First-principles data

[Ge(H₂PO₄)(H₂O)₃]+ (solvent: water), seesaw, singlet, ligand bound by 1 phosphoryl O, protonated at phosphoryl O ×2; ligand, in any protonation state: phosphate
functional: B3LYP-D4/C-PCM with no outer waters
highest harmonic vibrational frequency: 3826 cm^-1

gaseous PMe2(SiMe3), name: dimethyl(trimethylsilyl)phosphine
functional: ωB97X-D3(BJ)
center-to-ligand P-C separation: 1.850 angstrom
distance between the phosphorus and silicon atoms: 2.242 angstrom
θ_C-P-C: 100 deg
angle C-P-Si: 100 deg

C in Fd-3m, vacancy of C next to interstitial H, charge -2, Cs symmetry, local vibrational mode: the 2nd highest of 2, a bend or wag of H across its bond to C
functional: PBEsol at r²SCAN's lattice
remark: may depend on the cell's size and k-points
harmonic frequency: 1399 cm^-1

4H-silicon carbide, Ge–vacancy defect pair (Ge_Si–V_C), in its lowest form at each charge
functional: r2SCAN meta-GGA
remark: not checked against measurements
lowest eigenvalue of the elastic dipole tensor in charge state 0 (positive for lattice expansion): -8.6 eV
intermediate principal elastic dipole component, charge 0 (sign convention: positive = expansive): -4.9 eV
largest principal value of the elastic dipole tensor in charge state 0 (positive for lattice expansion): 16.8 eV

SiH₃N(CH₃)₂/CoSi₂(111) (Si termination, CO precoverage 3.6 nm⁻²), 1.12 nm² cell
functional: r²SCAN+rVV10//rev-vdW-DF2
remark: the same calculation in rev-vdW-DF2 missed its lab check on clean surfaces
adsorption energy E_ads (negative = bound): -1.07 eV
adsorption energy relative to that on the clean surface (positive = destabilized): 0.07 eV

tantalum mononitride (TaN) in #187, freestanding 3.03-nm-thick (0001)-oriented thin film, 21 atomic layers, both faces Ta-terminated
functional: PBEsol on rescaled r²SCAN geometries
remark: this method missed its lab check on elements' work functions
electron work function: 5.17 eV

5-atom Mn cluster on the β-Si₃N₄(101̄0) surface with NH₂ and NH groups at 4.5 and 4.5 per nm², respectively, lowest form found, unreacted with the surface
functional: DFT (PBEsol)
remark: the same calculation in r2SCAN+rVV10 missed its lab check
energy gain per atom on clustering of isolated adatoms (positive if clustering is favourable): 1.36 eV
cluster binding energy per atom with respect to atoms in vacuum (> 0 if bound): 2.04 eV
binding energy relative to separate adsorbed clusters of 3 and 2 atoms (positive if bound): 2.79 eV

Sn-substituted perovskite SrZrO₃ (6 Sn on Zr sites per 8 formula units), one quasi-random cell, stress-free, space group P21/m, pseudocubic axes a ≤ b ≤ c
functional: PBEsol on r²SCAN+rVV10 geometries
remark: not checked against measurements
site-averaged aa component of the Zr Born effective charge tensor: 5.57 e
mean Zr BEC along b: 5.48 e
mean Born effective charge Z*cc of Zr: 6.01 e
site-averaged aa component of the O Born effective charge tensor: -2.40 e
mean O BEC along b: -2.40 e
mean Born effective charge Z*cc of O: -2.41 e

AlN (hexagonal, P63mc) with 2.78% C occupancy on the Al site (1.3×10²¹ cm⁻³), periodic array of neutral dopants, at the undoped r2SCAN lattice, site symmetry m, no spin-orbit coupling
functional: LAK on r²SCAN geometries
remark: not checked against measurements
calculated average energy of the lowest majority-spin dopant band in the gap above the VB edge: 0.97 eV
calculated onset of the lowest majority-spin impurity band in the gap relative to E_VBM: 0.86 eV
calculated top of the lowest majority-spin impurity band in the gap above the valence band edge: 1.05 eV
fractional occupation of the lowest-energy majority-spin impurity band in the gap: 100 %
C-projected weight of the lowest spin-majority gap impurity band: 1 %
share on C's neighbours of the lowest majority-spin impurity band in the gap: 70 %

aluminum nitride (AlN), interstitial N, net spin 0 μB at charge +3 and 1 μB at charge +2
functional: r2SCAN meta-GGA
remark: one charge would lose its carrier to a band; one vibration describes it poorly; such values missed their lab check
S (q = +3, from the q = +2 geometry): 9.2
effective phonon energy ħΩ in charge state +3, along the +3/+2 configuration coordinate: 72 meV
S (q = +2, from the q = +3 geometry): 18
effective phonon energy ħΩ in charge state +2, along the +3/+2 configuration coordinate: 80 meV

the reaction (CH3)2NNH2* → N(CH3)2* + NH2* on Rh(111) precovered with 9.9 CO per nm², 1.01 nm² cell
functional: RPBE//rev-vdW-DF2
remark: the surface itself rearranges; the layer rearranges into a higher form than its reference, and a lower one may exist; the saddle is mainly another motion than the bond's breaking
change in transition-state energy from the clean surface, with both energies relative to the gas: 2.24 eV

monoclinic As2Se3 in P21/c, interstitial Cr, in the growth that favours it most, with chemical potentials relative to the elements of -1.8 eV for Cr
functional: r²SCAN+rVV10 with HSE06 band edges
remark: a lower state may be missing; not checked against measurements
formation energy (EF = Eg/2): 1.88 eV

amorphous In-Ga oxide (In:Ga = 2:1), O atom (of a hydroxyl; neighbours Ga at 1.93 Å (which has 5 O), In at 2.21 Å (6 O), Ga at 2.34 Å (5 O); H at 0.983 Å; 0.98 Å from the defect) at interstitial H (charge +1; as a hydroxyl; nearest metals Ga at 2.4 Å, In at 2.6 Å, Ga at 2.8 Å, Ga at 2.9 Å and In at 3.0 Å), 1 eV broadening, energy scale calibrated to ZnO's measured peak
functional: r²SCAN with a full core hole
remark: not checked against measurements; a learned potential made the glass
O K-edge absorption cross section at the 1st of 2 peaks: 1.11 Mb
X-ray absorption cross-section σ at the 2nd of 2 O K-edge peaks: 1.18 Mb

rhombohedral LaAlO3 in R-3c, Pd migration by the interstitial mechanism, path: the lowest for long-range travel, charge +2
functional: HSE06 hybrid DFT
remark: not checked against measurements
barrier height for migration: 3.53 eV

V_O defect in the interface region of HfSiO₄ on Si(001), 7.1 Å into the amorphous HfSiO4 from interface 1, the upper (001) face of Si against HfSiO4, at a site bonded to 2 Hf + 1 Si
functional: HSE06 hybrid DFT
remark: one site in one model
net spin magnetic moment in charge state 0: 0.00 Bohr magnetons
min. Si-Hf distance across vacancy (charge state 0): 2.90 angstrom

α-quartz SiO2(0001) with 9.7 geminal silanols per nm², ordered monolayer of the aminosilane C11H19NSi (O-H* + R-SiMe2(NMe2) → O-SiMe2R* + HNMe2, R = benzyl), 3.25 molecules per nm², 2 per cell
functional: r²SCAN+rVV10 on rev-vdW-DF2 geometries
remark: not checked against measurements
energy of reaction per attached molecule starting from the unfunctionalised substrate and the gas (negative if downhill): -0.55 eV